Formula  Symmetry  System  Functional  Bond distance r_Ga–Sb (bond with the largest elongation, shear strain 17.5%) [Å]  Bond distance r_Ga–Sb (bond with the largest elongation, shear strain 21%) [Å]  Bond distance r_Ga–Sb (bond with the largest elongation, shear strain 24.5%) [Å]  Bond distance r_Ga–Sb (bond with the largest elongation, shear strain 26.8%) [Å]  Bond distance r_Ga–Sb (bond with the largest elongation, shear strain 28%) [Å]  Bond distance r_Ga–Sb (bond with the largest elongation, shear strain 29.8%) [Å]
GaSb  #216  pure shear stress on the (111) plane in the [-1-12] direction  r²SCAN  2.707  2.732  2.763  2.786  2.800  2.820